We ran r²SCAN+rVV10 on WSeS in Cm and found that its maximum over directions of the lattice thermal conductivity (LTC) at 300 K using r²SCAN with a dispersion correction is 81.0 W m⁻¹ K⁻¹.
We ran r²SCAN+rVV10 on monoclinic As2Se3 and found that its maximum over directions of the lattice thermal conductivity (LTC) at 300 K using r²SCAN with a dispersion correction is 3.3 W m⁻¹ K⁻¹.
We ran r²SCAN+rVV10 on Mg3H4O in R-3m (temperature: 300) and found that its maximum over directions of the lattice thermal conductivity (LTC) at 300 K using r²SCAN with a dispersion correction is 31.7 W m⁻¹ K⁻¹, its r2SCAN-BTE orientationally averaged lattice thermal conductivity at 300 K in the isotopically pure limit is 22.85 W m⁻¹ K⁻¹, its 4ph scattering rate Γ_4ph normalised by the total rate for heat-carrying modes at 300 K (BTE with r2SCAN force constants) is 6.0 %, its phonon mean free path at 50% cumulative lattice thermal conductivity at 300 K (BTE, r2SCAN) is 32.3 nm, its aa component of the lattice thermal conductivity tensor at 300 K (BTE with r2SCAN force constants) is 31.72 W m⁻¹ K⁻¹ and its b-axis κ_l at T = 300 K obtained by solving the BTE with the r²SCAN functional is 31.72 W m⁻¹ K⁻¹.
When NiPtS2Cl2 in P-3m1 (temperature: 300) is calculated with r²SCAN+rVV10 (remark: without scattering by spins), the maximum over directions of the lattice thermal conductivity (LTC) at 300 K using r²SCAN with a dispersion correction is 39.5 W m⁻¹ K⁻¹, the r2SCAN-BTE orientationally averaged lattice thermal conductivity at 300 K in the isotopically pure limit is 27.29 W m⁻¹ K⁻¹, the aa component of the lattice thermal conductivity tensor at 300 K (BTE with r2SCAN force constants) is 39.51 W m⁻¹ K⁻¹, the b-axis κ_l at T = 300 K obtained by solving the BTE with the r²SCAN functional is 39.51 W m⁻¹ K⁻¹ and the c-axis κ_lat at 300 K from first-principles Boltzmann transport (r²SCAN) is 0.68 W m⁻¹ K⁻¹.
We ran r²SCAN+rVV10 on MgIn2Se4 (magnesium indium selenide) in R-3m and found that its maximum over directions of the lattice thermal conductivity (LTC) at 300 K using r²SCAN with a dispersion correction is 8.9 W m⁻¹ K⁻¹.
We ran r²SCAN+rVV10 on Tl2Pt3Sb2O12 in C2/m (temperature: 300) and found that its maximum over directions of the lattice thermal conductivity (LTC) at 300 K using r²SCAN with a dispersion correction is 56.4 W m⁻¹ K⁻¹, its r2SCAN-BTE orientationally averaged lattice thermal conductivity at 300 K in the isotopically pure limit is 35.43 W m⁻¹ K⁻¹, its 4ph scattering rate Γ_4ph normalised by the total rate for heat-carrying modes at 300 K (BTE with r2SCAN force constants) is 15.0 %, its phonon mean free path at 50% cumulative lattice thermal conductivity at 300 K (BTE, r2SCAN) is 142.6 nm, its aa component of the lattice thermal conductivity tensor at 300 K (BTE with r2SCAN force constants) is 56.42 W m⁻¹ K⁻¹ and its b-axis κ_l at T = 300 K obtained by solving the BTE with the r²SCAN functional is 46.45 W m⁻¹ K⁻¹.
We ran r²SCAN+rVV10 on WSiP3 in P3m1 (temperature: 300) and found that its maximum over directions of the lattice thermal conductivity (LTC) at 300 K using r²SCAN with a dispersion correction is 87.7 W m⁻¹ K⁻¹, its r2SCAN-BTE orientationally averaged lattice thermal conductivity at 300 K in the isotopically pure limit is 61.80 W m⁻¹ K⁻¹, its 4ph scattering rate Γ_4ph normalised by the total rate for heat-carrying modes at 300 K (BTE with r2SCAN force constants) is 5.0 %, its phonon mean free path at 50% cumulative lattice thermal conductivity at 300 K (BTE, r2SCAN) is 164.4 nm, its aa component of the lattice thermal conductivity tensor at 300 K (BTE with r2SCAN force constants) is 87.67 W m⁻¹ K⁻¹ and its b-axis κ_l at T = 300 K obtained by solving the BTE with the r²SCAN functional is 87.67 W m⁻¹ K⁻¹.
We ran r²SCAN+rVV10 on ThOBr2 in R3m (temperature: 300) and found that its maximum over directions of the lattice thermal conductivity (LTC) at 300 K using r²SCAN with a dispersion correction is 6.8 W m⁻¹ K⁻¹, its r2SCAN-BTE orientationally averaged lattice thermal conductivity at 300 K in the isotopically pure limit is 5.08 W m⁻¹ K⁻¹, its 4ph scattering rate Γ_4ph normalised by the total rate for heat-carrying modes at 300 K (BTE with r2SCAN force constants) is 8.0 %, its phonon mean free path at 50% cumulative lattice thermal conductivity at 300 K (BTE, r2SCAN) is 39.4 nm, its aa component of the lattice thermal conductivity tensor at 300 K (BTE with r2SCAN force constants) is 6.79 W m⁻¹ K⁻¹ and its b-axis κ_l at T = 300 K obtained by solving the BTE with the r²SCAN functional is 6.79 W m⁻¹ K⁻¹.
We ran r²SCAN+D4 on Tm2ZnO2Cl4 in P-3m1 (temperature: 300) and found that its maximum over directions of the lattice thermal conductivity (LTC) at 300 K using r²SCAN with a dispersion correction is 7.8 W m⁻¹ K⁻¹, its r2SCAN-BTE orientationally averaged lattice thermal conductivity at 300 K in the isotopically pure limit is 5.30 W m⁻¹ K⁻¹, its 4ph scattering rate Γ_4ph normalised by the total rate for heat-carrying modes at 300 K (BTE with r2SCAN force constants) is 12.0 % and its phonon mean free path at 50% cumulative lattice thermal conductivity at 300 K (BTE, r2SCAN) is 30.1 nm.
We ran r²SCAN+D4 on TmYO2Cl2 in P3m1 (temperature: 300) and found that its maximum over directions of the lattice thermal conductivity (LTC) at 300 K using r²SCAN with a dispersion correction is 18.0 W m⁻¹ K⁻¹, its r2SCAN-BTE orientationally averaged lattice thermal conductivity at 300 K in the isotopically pure limit is 12.44 W m⁻¹ K⁻¹, its 4ph scattering rate Γ_4ph normalised by the total rate for heat-carrying modes at 300 K (BTE with r2SCAN force constants) is 4.0 %, its phonon mean free path at 50% cumulative lattice thermal conductivity at 300 K (BTE, r2SCAN) is 45.4 nm, its aa component of the lattice thermal conductivity tensor at 300 K (BTE with r2SCAN force constants) is 17.96 W m⁻¹ K⁻¹ and its b-axis κ_l at T = 300 K obtained by solving the BTE with the r²SCAN functional is 17.96 W m⁻¹ K⁻¹.